compound  system  theory  remark  shift of the carbon 1s binding energy from that of carbon bonded to 3 H and one N in tetrakis(dimethylamino)hafnium vapour [eV]
(101)-oriented α-cristobalite SiO2 with a single-silanol surface concentration of 4.9 × 10¹⁴ cm⁻²  C atom (in C6H19BHfN3O2; bonded to 3 H and N; one of 6 alike) of the adsorbed product of the step B-O-H* + Hf(NMe2)4 → B-O-Hf(NMe2)3* + HNMe2 (earlier: BCl3 binds at O-H and loses Cl as HCl, then H2O replaces the grafted group's Cl with OH, releasing HCl (twice)), 0.61 nm⁻² coverage  PBEsol ΔSCF on r2SCAN+rVV10 geometries  not checked against measurements; the product may have lower forms  -0.22